{"formula": "reaction Ir(MeCp)(chd)* + O* → Ir(cyclo[CH2CHCHCHCHCH])(MeCp)* + OH* on Ir(100)", "case": "chd: 1,3-cyclohexadiene", "xc": "RPBE//rev-vdW-DF2", "remark": "an adsorbate's ring lies on the surface, and has nearly left its metal; DFT didn't follow the whole path", "E_TS − E_IS, with the reactants adsorbed separately as the initial state [eV]": 1.13}